Computed values

When a V(Hf) center in orthorhombic HfAl (Cmcm) is calculated with PBEsol + dilute-defect thermodynamics (remark: not checked against measurements), the effective defect formation energy in the stoichiometric compound at low temperature is 2.95 eV.